Computed values

Formula & Space group & Functional & Remark & Largest lasting moment of a d shell in the paramagnet [μB] & Largest instantaneous moment of a d shell [μB] \\
\hline
Ag$_2$CoSnS$_4$ & I$\bar{4}$2m & PBEsol+DMFT & not the ground state & 2.800 & 2.850 \\